{"formula": "olivine Mn2GeS4", "case": "(010) surface, top layer half a layer of Mn, then S", "xc": "r²SCAN", "theoretical surface bandgap Eg [eV]": 0.70}